DFT results

At the TASK level, Sn2P3O10 in Cm shows a density of states N(E) averaged over approximately EF ± 0.4 eV of 0.229 states/eV per atom.